DFT results

Within r2SCAN, ErPt2Si (Pnma) is found to have a bulk modulus of 165 GPa.

NaBaIrF6 (P312) was studied in r2SCAN, where its electron density of states mass equals 12 m_e, its effective density of conduction states at 300 K equals 1e+21 per cm³, its distance to the next conduction band equals 0.07 eV, its hole density of states mass equals 45 m_e, its effective density of valence states at 300 K equals 7.6e+21 per cm³ and its distance to the next valence band equals 0.00 eV.

beta-Ag8Se6Sn was studied in r2SCAN, where its energy above hull equals 0.0 meV/atom, its cohesive energy equals 2.97 eV/atom, its density equals 6.94 g/cm³ and its formation energy with spin-orbit coupling equals -0.208 eV/atom. Experiment gives it a density of 7.01 g/cm³ (298 K, directly measured density) and a formation enthalpy of -320.4 kJ/mol (298 K, EMF).

Within r2SCAN + SOC, V2NiGa (P4/mmm) is found to have an orbital moments (spins along c, V) of -0.012 μB and an orbital moments (spins along a, V) of -0.011 μB.

tetragonal silicon diselenide (I-42d) was studied in r2SCAN+rVV10, where its mean Bader basin volume (Si) equals 8.6 Å³ and its mean Bader basin volume (Se) equals 34.0 Å³.

rhombohedral Mn3Zr (R-3m) was studied in r2SCAN, where its plasma frequency equals 1.27 eV, its rms Fermi velocity equals 1.21 ×10⁵ m/s, its resistivity times mean free path equals 39.4 ×10⁻¹⁶ Ω m², its lowest plasma frequency equals 1.20 eV, its highest plasma frequency equals 1.39 eV and its resistivity times mean free path along best axis equals 33.2 ×10⁻¹⁶ Ω m².

monoclinic La4N2PSb2 (C2/m) was studied in r2SCAN+rVV10, where its nearest neighbours (La–N) equals 2.25 Å, its nearest neighbours (Sb–Sb) equals 2.77 Å and its nearest neighbours (La–P) equals 2.93 Å.

orthorhombic ScTe3 (Cmcm) was studied in r2SCAN+rVV10, where its bulk modulus equals 48 GPa.